First-principles data

| formula | system | functional | remark | result |
|---|---|---|---|---|
| amorphous In-Ga-Zn oxide (In:Ga:Zn = 1:4:1) | O atom (bonded to 1 In and 2 Ga; 2.94 Å from the defect) at an O vacancy (charge 0; the missing O was bonded to 1 In and 2 Ga; nearest metals Ga at 1.3 Å, Ga at 1.6 Å, In at 2.2 Å, In at 3.4 Å and Ga at 3.4 Å) | HSE06 on r²SCAN geometries | such values missed their lab check; a learned potential made the glass | ¹⁷O quadrupole coupling constant (C_Q) 4.57 MHz |
| amorphous InGaZnO4 (cooled at 270 K/ps) | O atom (bonded to 2 In and 1 Ga; 3.53 Å from the defect) at interstitial H (charge +1; as a hydroxyl; nearest metals Ga at 2.3 Å, In at 2.5 Å, Ga at 2.5 Å, Zn at 2.6 Å and Ga at 2.7 Å) | r2SCAN | such values missed their lab check; a learned potential made the glass | ¹⁷O quadrupole coupling constant (C_Q) 5.68 MHz; asymmetry parameter of the nuclear quadrupole interaction 0.41 |